First-principles data

1. a-InGaZnO4 (cooling rate 270 K/ps), Ga atom (bonded to 4 O; 3.49 Å from the defect) at an O vacancy (charge +2; the missing O was bonded to 2 In and 2 Zn; nearest metals In at 2.4 Å, Zn at 2.4 Å, In at 2.4 Å, Zn at 2.5 Å and Zn at 3.2 Å): HSE06 on r²SCAN geometries (remark: such values missed their lab check; a learned potential made the glass) quadrupole interaction constant C_Q of the ⁷¹Ga nucleus 22.5 MHz